Calculated properties

r²SCAN run on MoO8V2 (space group Cm, no. 8) finished: net spin moment = 0.0 μB/atom
r²SCAN run on LiBa2ScO4 (space group P4/mmm) finished: net spin moment = 0.0 μB/atom
r²SCAN run on CsLuS2 (space group R-3m, no. 166) finished: net spin moment = 0.0 μB/atom
HSE run on BeCO3·H2O (space group Pc) finished: net spin moment = 0.0 μB/atom
r2SCAN+U run on InMnO3 (space group Cc, no. 9) finished: net spin moment = 0.8 μB/atom
r2SCAN+U run on Fe2MoNa2O5 (space group C2/m, no. 12) finished: net spin moment = 0.0 μB/atom
r²SCAN run on MnO2Rb (space group P-62c, no. 190) (remark: the magnetic order is undecided) finished: net spin moment = 1.0 μB/atom
HSEsol run on P2Se6Sr2 (space group P21/c, no. 14) finished: net spin moment = 0.0 μB/atom
r²SCAN run on CaIrLi (space group P63/mmc, no. 194) finished: net spin moment = 0.0 μB/atom
r²SCAN run on CsInBr2 (space group Amm2) finished: net spin moment = 0.0 μB/atom
r2SCAN+rVV10 run on HfOSe (space group P213) finished: net spin moment = 0.0 μB/atom
GGA-PBE run on AgSnY (space group P-62m, no. 189) finished: net spin moment = 0.0 μB/atom